Task: estimate the HSE06 on r2SCAN+rVV10 geometries result for monoclinic (P21/c) HfO2 with Al on 12.5% of the cation sites, Ce on 6.25% of the cation sites and compensating vacancies on 3.12% of the O sites (stress-free, one quasi-random Hf26Al4Ce2O62 cell) (remark: not checked against measurements).
Answer: ΔE_HOMO relative to the polar Pca2_1 phase, aligned at the anions -0.02 eV and ΔE_CBM vs polar Pca21 phase (anion alignment) 0.21 eV

Task: estimate the HSE06 on r2SCAN+rVV10 geometries result for antipolar o-Hf0.5Zr0.5O2 (Pbca) with Si substituted at 9.38% of the cation sites (σ = 0, single SQS configuration, Zr15Hf14Si3O64) (remark: not checked against measurements).
Answer: ΔE_HOMO relative to the polar Pca2_1 phase, aligned at the anions 0.17 eV and ΔE_CBM vs polar Pca21 phase (anion alignment) -0.14 eV

Task: estimate the HSE06 on r2SCAN+rVV10 geometries result for antipolar orthorhombic (Pbca) Hf0.5Zr0.5O2 with La on 3.12% of the cation sites, Y on 3.12% of the cation sites and compensating vacancies on 1.56% of the O sites (stress-free, one quasi-random Hf15Zr15LaYO63 cell) (remark: not checked against measurements).
Answer: ΔE_HOMO relative to the polar Pca2_1 phase, aligned at the anions -0.09 eV and ΔE_CBM vs polar Pca21 phase (anion alignment) 0.25 eV

Task: estimate the HSE06 on r2SCAN+rVV10 geometries result for monoclinic (P21/c) ZrO2 with In on 6.25% of the cation sites and compensating vacancies on 1.56% of the O sites (stress-free, one quasi-random Zr30In2O63 cell) (remark: not checked against measurements).
Answer: ΔE_HOMO relative to the polar Pca2_1 phase, aligned at the anions 0.00 eV and ΔE_CBM vs polar Pca21 phase (anion alignment) -0.07 eV

Task: estimate the HSE06 on r2SCAN+rVV10 geometries result for antipolar orthorhombic (Pbca) ZrO2 with Sn on 18.8% of the cation sites (stress-free, one quasi-random Zr26Sn6O64 cell) (remark: not checked against measurements).
Answer: ΔE_HOMO relative to the polar Pca2_1 phase, aligned at the anions -0.10 eV and ΔE_CBM vs polar Pca21 phase (anion alignment) -0.23 eV

Q: What does HSE06 on r2SCAN+rVV10 geometries give for monoclinic (P21/c) HfO2 with Al on 6.25% of the cation sites and compensating vacancies on 1.56% of the O sites, with the dopants filling adjacent cation planes in turn, normal to the polar phase's b axis (stress-free, Hf30Al2O63 cell) (remark: not checked against measurements)?
A: The ΔE_HOMO relative to the polar Pca2_1 phase, aligned at the anions is 0.09 eV and the ΔE_CBM vs polar Pca21 phase (anion alignment) is 0.06 eV.

Task: estimate the HSE06 on r2SCAN+rVV10 geometries result for indium and niobium co-doped HfO2, monoclinic P21/c polymorph, 6.25% and 6.25% of cation sites respectively (σ = 0, single SQS configuration, Hf28In2Nb2O64) (remark: not checked against measurements).
Answer: ΔE_HOMO relative to the polar Pca2_1 phase, aligned at the anions 0.03 eV and ΔE_CBM vs polar Pca21 phase (anion alignment) -0.06 eV

Task: estimate the HSE06 on r2SCAN+rVV10 geometries result for Al,Ge-codoped m-HfO2 (P21/c), 12.5% Al and 6.25% Ge per cation site, compensating V_O on 3.12% of O sites (σ = 0, single SQS configuration, Hf26Al4Ge2O62) (remark: not checked against measurements; the polar phase is strongly distorted).
Answer: ΔE_HOMO relative to the polar Pca2_1 phase, aligned at the anions 0.14 eV and ΔE_CBM vs polar Pca21 phase (anion alignment) -0.14 eV